| formula | space group | system | functional | remark | result |
|---|---|---|---|---|---|
| Ag1 In3 Zr5 | P63/mcm, hexagonal | neutral In-on-Ag antisite, relative to the pure elements, supercell of 36 atoms | BLYP | doubtful: it includes the strain energy of another functional's geometry | E_f -0.18 eV |
| PdCoO2 delafossite | - | Nb dopant on a Co site, site fraction 1/7 | HSE06 | doubtful: the average over energy may be far from the value at the Fermi level itself, and can even change the other way | DOS near EF (about ±0.4 eV) 0.254 states/eV per atom |
| wurtzite gallium nitride | - | Rh dopant on a Ga site, site fraction 1/18 | r2SCAN | - | substitutional energy 4.91 eV |
| Al3 Nb5 | I4/mcm, tetragonal | (101) face, slab thickness = 9.1 Å | r2SCAN+D3(BJ)-ATM | - | surface energy σ 2.51 J/m² |
| Ag3Cu2 | P4/mmm | - | PET-OMat-S (machine-learned potential) | - | cell volume per atom 15.4 Å3/atom |
| Cu2 In2 S3 Se2 Zn1 | Cm, monoclinic | - | r2SCAN+D4 | doubtful: it includes the strain energy of another functional's geometry | energy relative to the composition-weighted average of Cu2ZnIn2Se5 and Cu2ZnIn2S5 in their Cm forms 6.814 meV per atom |
| Mn4 Rh1 Ta5 | P4/mmm, tetragonal | (110) face, slab thickness = 8.5 Å | PBEsol | - | surface energy σ 2.91 J/m² |
| enargite Cu3AsS4 | - | Pt dopant on an As site, site fraction 1/4 | HSE06 | - | substitutional energy 1.58 eV |
| Cs2 Hg1 K2 Sb2 | R-3m, rhombohedral | (11-20) face, slab thickness = 15.2 Å | PBEsol+D3(BJ) | - | calculated energy band gap 0.53 eV |
| Nb3S4 | P-3m1 | - | vdW-DF3-opt2 | - | DOS near EF (about ±0.2 eV) 0.330 states/eV per atom |
| Ag1 Pb2 S4 Y1 | P2/m, monoclinic | - | PBEsol | doubtful | electron effective mass 0.33 m_e |
| As1 Li2 Na1 O4 | Pmn21, orthorhombic | Pt dopant on a Li site, 25% Pt doping | HSE06 | - | calculated largest energy gap near the Fermi level 0.931 eV; calculated HOMO-LUMO gap 0.000 eV |